First-principles data

Formula & Symmetry & System & Method & Result \\
\hline
In2Al2NAs3 & Amm2 & Cd substituting for In (next to 2 As and 2 N), 25% Cd & r2SCAN+D4 & density of states within about 0.4 eV of the Fermi energy 0.238 states/eV per atom \\
(110) Cd$_{2}$ZnSSe$_{2}$ surface & Cmc2$_{1}$ & 6.2 Å thick layer & DFT-PBEsol & conduction band minimum below the vacuum level 3.86 eV \\